Calculated properties

When the rubidium nickel manganese oxide Rb$_2$NiMn$_2$O$_6$ (C2/m) is calculated with the learned potential PET-OMATPES, at its own relaxed structure and not DFT's, the volume in a learned potential, at its own relaxed structure is 13.23 Å³ per atom, the formation energy in a learned potential, at its own relaxed structures is -1.830 eV per atom and the energy above rivals in a learned potential, at its own relaxed structures is 16 meV per atom.
We ran r2SCAN+rVV10 on SmZn$_5$ intermetallic (F-43m) and found that its formation energy is -0.1 eV per atom.
When zircon-type LuCrO$_4$ is calculated with r2SCAN, the calculated band gap is 0.0 eV.
We ran r2SCAN+rVV10 on the titanium ruthenium phosphide TiRuP$_2$ (P2$_1$/m) and found that its calculated band gap is 0.0 eV.
When the copper zinc gallium sulfide CuZn$_2$GaS$_4$ (Pmn2$_1$) is calculated with HSE06, the calculated least direct gap is 2.73 eV.
When BiNbSiO$_6$ (P312) is calculated with r2SCAN, the volume is 12 Å³ per atom.
When Mn2PdPt (P4/mmm) is calculated with PBE, the net magnetic moment is 0.0 μB per atom.
We ran r2SCAN+U on TlCrO3 (P6322) and found that its net magnetic moment is 0.0 μB per atom.
We ran HSE06 on K3InP2 (Ibam) and found that its calculated band gap is 1.6 eV.
As measured, SrLaAlO4 (tetragonal, I4/mmm) has a density of 5.93 g/cm³. We ran r2SCAN on SrLaAlO4 (I4mm) and found that its density is 5.94 g/cm³, its energy above competing phases is -10 meV/atom and its cohesive energy is 6.40 eV/atom.
We ran r2SCAN on CoRh intermetallic (Pm-3m) and found that its largest atomic moment is 2.32 μB, its magnetisation is 1.49 T, its size of the spin polarisation at Fermi level is 74 % and its lead of parallel spins over the best other order is 122 meV per magnetic atom.
We ran PBE on SmFe2SiC (Cmcm) and found that its density is 7.35 g/cm³, its energy above competing phases is -22 meV/atom and its states at Fermi level is 0.74 per eV per atom.